With WC, we obtain for AuCs2Br (R3m) a formation energy of -1.01 eV/atom.
With PBEsol, we obtain for GaInSTe (Pmn21) (remark: doubtful) a mean electronic relative permittivity of 13.40 and a long-wavelength refractive index (mean over directions) of 3.661.
With r2SCAN+SOC, we obtain for Ti6NbMoGe4 (C2/m) (remark: doubtful: it includes the strain energy of another functional's geometry) a formation energy of -0.54 eV/atom.
Calculations on AgBi4LaS8 (R3m) (using the LaIn4AgS8 cell parameters) with LC-ωPBE yield a theoretical band gap of 5.77 eV.
Calculations on AlV3 (Pm-3n) (+0.75% uniaxial strain parallel to [110]) with HSE06 yield a density of states within about 0.2 eV of the Fermi level of 0.516 states/eV per atom, a spin polarisation near the Fermi level of -57.06 % and a largest spin moment on one atom of 1.030 μB.
With vdW-DF2, we obtain for InYNa2O4 (P2/m) a lowest optical phonon at the zone centre (negative if imaginary) of 96.59 cm⁻¹.
Calculations on Na3Ba3P2Sb (P-62m) with r2SCAN yield an electron effective mass of 0.37 m_e.
Calculations on MnNb4 (I4/m) with PBEsol yield an elastic constant C33 of 316.8 GPa, an elastic constant C44 of 37.43 GPa, a Poisson's ratio (Hill average) of 0.392, a longitudinal speed of sound in a polycrystal of 5.444 km/s, a transverse speed of sound in a polycrystal of 2.299 km/s and an elastic Debye temperature of 306.5 K.
With HSE06, we obtain for ThNa2As2 (P-3m1) (ε_biax = +2.4% in the (11-20) plane, all other strains zero) a lowest optical phonon at the zone centre (negative if imaginary) of 89.76 cm⁻¹.
With vdW-DF3-opt1, we obtain for Au5La (P6/mmm) a volume of 20.8 Å³/atom.
With PBEsol, we obtain for PtSb2 (Fm-3m) a density of states within about 0.2 eV of the Fermi level of 0.331 states/eV per atom and a mean Fermi velocity of 7.248 10⁵ m/s.
Calculations on Sr2AlNbO6 (P4/mmm) with MACE-MPA-0 (machine-learned potential) yield a volume of 12.5 Å³/atom.
With optB86b-vdW, we obtain for GeBi4Te7 (P-3m1) (-0.8% uniaxial strain parallel to [11-20]) a volume of 33.2 Å³/atom.
Calculations on HfV2Rh9 (P-3m1) with HISS yield a volume of 13.6 Å³/atom.
With PBEsol, we obtain for V2RhC (R3m) a volume of 11.2 Å³/atom.
With LDA, we obtain for ZrTiSeTe3 (P3m1) a volume of 25.6 Å³/atom.
Calculations on Ti3Al (I4/mmm) (on the lattice of Ti3In) with r2SCAN+D3(BJ)-ATM yield a density of states within about 0.2 eV of the Fermi level of 0.988 states/eV per atom and a mean Fermi velocity of 2.214 10⁵ m/s.
Calculations on SrIn2O4 (Pnma) (+0.8% biaxial strain in the (001) plane) with HSE06 yield a theoretical smallest direct gap of 3.455 eV. Experimentally, unstrained SrIn2O4 (tunnel structure, Pnma) has a band gap of 3.6 eV.
With PBEsol, we obtain for KCdTlCl6 (P312) a shear modulus (Hill average) of 6.03 GPa, a Young's modulus (Hill average) of 16.02 GPa, an elastic constant C11 of 34.23 GPa, an elastic constant C12 of 19.18 GPa and an elastic constant C13 of 10.54 GPa.
Calculations on Al3NiRu2 (P4/mmm) with vdW-DF yield a density of states within about 0.4 eV of the Fermi level of 0.570 states/eV per atom.
Calculations on stibnite antimony sulfide (Pnma) (+3% (001) biaxial strain) with r2SCAN50 yield a theoretical smallest direct gap of 3.715 eV. Experimentally, unstrained Sb2S3 (Pnma) has a smallest direct gap of 1.72 eV (single crystal, direct, optical absorption).
Calculations on alpha-boron (-2.4% (0001) biaxial strain) with HSE06 yield a theoretical smallest direct gap of 1.987 eV. Experiment gives B (amorphous) a smallest direct gap of 1.38 eV (film, from spectral dependence of imaginary permittivity, optical constants).
Calculations on Mg2Zn2SeTe3 (R3m) (using the Cd2Mg2SeTe3 cell parameters) with HSE06 yield a theoretical smallest direct gap of 1.970 eV.
Calculations on SnInSb (P3m1) (-1.5% uniaxial strain parallel to [0001]) with rev-vdW-DF2 (remark: doubtful) yield a mean Fermi velocity of 7.894 10⁵ m/s.